We ran HSE06 on an orthorhombic platinum copper germanide Pt$_{2}$Cu$_{5}$Ge(1 0 0) slab (Pbam, orthorhombic) (film thickness 13.1 Å) and found that its E$_{vac}$ − E$_{F}$ is 4.57 eV.
We ran TASK on a sheet of monoclinic SnPt$_{3}$S$_{4}$Se$_{4}$ (Cm, monoclinic) (1-layer) (remark: doubtful) and found that its IP is 6.18 eV.
We ran PBEsol on the (110) surface of IrRhIn2 (Fm-3m) (6.8 Å film) (remark: doubtful) and found that its average DOS within approximately ±0.2 eV of the Fermi level is 0.597 states/eV per atom.
When a tetragonal indium gallium aluminum telluride In$_{2}$GaAlTe$_{4}$(1 0 0) slab (I$\bar{4}$2m, tetragonal) (film thickness 12.4 Å) is calculated with PET-OMat-S (machine-learned potential), the E$_{surf}$ is 0.10 J/m^2.
We ran r²SCAN+rVV10 on Hf4NbN4 (I4/m) and found that its computed band-gap energy is 0.00 eV.
We ran r2SCAN on P substituting for O in tetragonal zircon BiVO4 (I41/amd) (1 in 24) and found that its computed max. energy gap near E$_{F}$ is 1.067 eV and its computed gap between the highest occupied and lowest unoccupied levels is 1.067 eV.
When In$_{\mathrm{Sn}}$ in cubic intermetallic Fe$_{2}$CoSn (F$\bar{4}$3m, cubic) (substitution level 1/8) is calculated with PBEsol, the average DOS within approximately ±0.4 eV of the Fermi level is 0.753 states/eV per atom, the spin polarisation of the electronic states near the Fermi level is -25.67 %, the total magnetic moment per cell is 42.55 μB and the maximum spin magnetic moment on a single atom is 2.720 μB.
We ran r²SCAN+rVV10 on orthorhombic intermetallic Mo$_{2}$Co$_{3}$RhCu$_{2}$ (C222, orthorhombic) and found that its ΔE$_{f}$ is 0.14 eV per atom.